DFT results

Crystal	Case	Method	Remark	Result
pristine Ru(0001)	reaction Ru(tmm)(CO)3 → Ru(tmm)(CO)2* + CO* (Ru(tmm)(CO)3 = tricarbonyl(trimethylenemethane)ruthenium) at a full inhibitor layer of butylsilane (bound by SiH3(nBu) → SiC4H10* + H2; 6.3 per nm²), supercell area 1.57 nm², p_gas = 10 Pa	transition-state theory on optB88-vdW//r2SCAN+rVV10	not checked against measurements; from a constrained structure, not a true saddle; other bonds change too; the inhibitors move aside, over an unknown barrier; the reference layer relaxed to a lower form; with estimated vibrations	Arrhenius activation energy of the reaction from the adsorbed state (250 °C) 7.63 eV; log10 of the rate constant of the reaction from the adsorbed state in s⁻¹ (250 °C) -61.1; log10 of the reaction probability per collision (250 °C) -75.0
OH-terminated amorphous HfO2 (6.7 OH nm⁻²)	reaction O-H* + HfCl4 → O-HfCl3* + HCl at a full inhibitor layer of trichloro(propyl)silane (bound by Si(nPr)Cl3 + H* → SiC3H7Cl2* + HCl; 2.5 per nm²), less one molecule per cell,, supercell area 1.19 nm², p_gas = 10 Pa	transition-state theory on HSE06-D3(BJ)//r2SCAN+rVV10	not checked against measurements; one patch of a glass that a learned potential made; with estimated vibrations	Arrhenius activation energy of the reaction from the adsorbed state (250 °C) 0.98 eV; log10 of the rate constant of the reaction from the adsorbed state in s⁻¹ (250 °C) 3.7; log10 of the reverse rate constant in s⁻¹ (250 °C) 8.2; Arrhenius activation energy of desorption of the gaseous product (250 °C) 0.23 eV; log10 of the rate constant of desorption of the gaseous product in s⁻¹ (250 °C) 12.0; log10 of the reaction probability per collision (250 °C) 0.0
amorphous Si3N4, surface groups: 4.3 NH2/nm² + 4.3 NH/nm²	reaction N-H* + Ru(EtCp)2 → N-Ru(EtCp)* + EtCpH (Ru(EtCp)2 = bis(ethylcyclopentadienyl)ruthenium) at a full inhibitor layer of pinacolborane (bound by HBpin + H* → BC6H12O2* + H2; 1.7 per nm²), less one molecule per cell,, supercell area 1.16 nm², p_gas = 10 Pa	transition-state theory on optB88-vdW//r2SCAN+rVV10	not checked against measurements; its edge-sharing tetrahedra may be unusually reactive; one patch of a glass that a learned potential made; the slab has a lower form; with estimated vibrations	Arrhenius activation energy of the reaction from the adsorbed state (250 °C) 2.20 eV; log10 of the rate constant of the reaction from the adsorbed state in s⁻¹ (250 °C) -8.3; log10 of the reverse rate constant in s⁻¹ (250 °C) 10.6; Arrhenius activation energy of desorption of the gaseous product (250 °C) 1.15 eV; log10 of the rate constant of desorption of the gaseous product in s⁻¹ (250 °C) 7.4; log10 of the reaction probability per collision (250 °C) -16.5
bare TiN(100) surface	reaction C2H2N3* + H2 → triazole + H* at a full inhibitor layer of 1,2,4-triazole (bound by triazole → C2H2N3* + ½ H2; 5.6 per nm²), supercell area 1.78 nm², p_gas = 10 Pa	transition-state theory on rev-vdW-DF2//r2SCAN+rVV10	r2SCAN+rVV10 missed its lab check on layers' densities and losses; a higher saddle may lie on the way; the top comes before the co-reactant splits	Arrhenius activation energy of the reaction from the adsorbed state (250 °C) 1.22 eV; log10 of the rate constant of the reaction from the adsorbed state in s⁻¹ (250 °C) -0.4; log10 of the reverse rate constant in s⁻¹ (250 °C) 10.9; log10 of the reaction probability per collision (250 °C) -15.3